LaGe (lanthanum monogermanide) (P21/m); v2-sregTM; electronic density of states near the Fermi level (within about 0.4 eV) 0.772 states/eV per atom
HoCd2 (P6/mmm), (11-20) face, slab thickness = 4.9 Å; SevenNet-l3i5 (machine-learned potential); surface energy per unit area 0.59 J/m^2
Ag2RhBr6 (P-31m), sheet, 2 layers; HSE06+D3(BJ); E_vac − E_F 6.93 eV
Au2Cu3Al2, thin film exposing the (001) face, approximately 13 Å thick, indexed in the ordered unit cell, with Ga on the outermost Al sites; HSE06 hybrid DFT; E_vac − E_F 4.29 eV
ordered W0.5Mo0.5Se2 (P-6m2), neutral interstitial F atom, 24 atoms per supercell, pure elements as reference; PET-MAD-S 1.6 (machine-learned potential) (remark: doubtful: it includes the strain energy of another functional's geometry); E_form -0.33 eV
Pb7S5SeTe (Imm2), neutral Te antisite on the Pb site (site 7 of 7), 28 atoms per supercell, pure elements as reference; SevenNet-0 (machine-learned potential); E_form 1.61 eV
LiAuC2 (P-6m2); r2SCAN meta-GGA; bulk modulus B_0 56 GPa
BaAl2O4 (Ama2), neutral Al vacancy, 42-atom cell; r2SCAN meta-GGA; net spin magnetisation per cell 3 μ_B; largest on-site spin moment 0.663 μ_B
AgZn3GaS5 (P1), In substituting for Zn (site 4 of 6), 1 in every 12 substituted; r2SCAN+D3(BJ); net spin magnetisation per cell 0.931 μ_B; largest on-site spin moment 0.226 μ_B
Ba2YS3 (P-3m1), (11-20) surface, 12.5 Å film; HISS; electronic density of states near the Fermi level (within about 0.2 eV) 0.394 states/eV per atom
ordered Hf2.5Zr1.5N (C2/c), neutral interstitial O atom, 40-atom simulation cell; mBEEF; electronic density of states near the Fermi level (within about 0.4 eV) 0.819 states/eV per atom
Cu2FeGeSe4 (Fmm2), Al substituting for Ge, 1 in every 4 substituted; SevenNet-l3i5 (machine-learned potential); substitution energy E_sub -1.46 eV
Ca2Pt2Cd, (010) film, about 9 Å thick, with Pd for the outermost Pt; HSE06 hybrid DFT (remark: doubtful); E_vac − E_F 3.16 eV
TaNbWAl9 (Fmm2), Cd substituting for Al (next to 8 Al, 2 Nb, 1 Ta and 1 W), 1 in every 27 substituted; HSE06 hybrid DFT; electronic density of states near the Fermi level (within about 0.4 eV) 0.199 states/eV per atom
ordered Ti2ZnAl0.5Ga2.5 (Cm); r2SCAN meta-GGA; calculated energy gap 0.00 eV
Al4NPAs2 (Pmm2), neutral Al interstitial, 32-atom cell, from the pure elements; HSE06 hybrid DFT (remark: doubtful: it includes the strain energy of another functional's geometry); E_form 1.79 eV